Calculated properties

LaMgAuGe2 (No. 119)
functional: DFT-r2SCAN
electrons per atom (filled shells, Ge 4s): 1.5
band centre from the Fermi level (filled shells, Ge 4s): -9.18 eV
electrons per atom (filled shells, Ge 4p): 3.3
band centre from the Fermi level (filled shells, Ge 4p): -3.37 eV

Mg2Au4GaSn (R-3m)
functional: DFT-r2SCAN
interband ε2 (3 eV): 6.9
interband ε2 (5 eV): 3.3

La2Ag15In2 (No. 166)
functional: DFT-r2SCAN
width of hyperbolic range: 0.00 eV
mean interband ε2 from 800 to 2500 nm: 52

C4H18B10N2 (No. 15)
functional: r2SCAN+rVV10
elastic constant (C11): 27.2 GPa
elastic constant (C12): 10.4 GPa
elastic constant (C13): 10.0 GPa
elastic constant (C22): 17.4 GPa
elastic constant (C23): 6.9 GPa
elastic constant (C33): 29.5 GPa

Tl2Sn2Se3 (C2/m)
functional: r2SCAN+rVV10
reflectance (450 nm): 55 %
reflectance (550 nm): 53 %
reflectance (633 nm): 49 %
reflectance (650 nm): 48 %

ordered Cs1.5Rb0.5KAs (No. 156)
functional: r2SCAN+rVV10
electrons per atom (filled shells, Cs 5p): 6.0
band centre from the valence band top (filled shells, Cs 5p): -9.88 eV
electrons per atom (filled shells, Rb 4p): 6.0
band centre from the valence band top (filled shells, Rb 4p): -12.56 eV
electrons per atom (filled shells, K 3p): 6.0
band centre from the valence band top (filled shells, K 3p): -14.91 eV

MgNiIr2 (No. 8)
functional: DFT-r2SCAN
interband ε2 (3 eV): 16
interband ε2 (5 eV): 6.4

ErNiAl2 (No. 63)
functional: DFT-r2SCAN
interband ε2 (0.5 eV): 38
interband ε2 (0.75 eV): 26
interband ε2 (1 eV): 18
interband ε2 (1.25 eV): 27
interband ε2 (1.5 eV): 32
interband ε2 (2 eV): 19